Calculated properties

Cu1 In1 Sr1 Zn2 in Imm2, #44 was studied in HSE06 hybrid DFT, where its calculated energy gap equals 0.00 eV.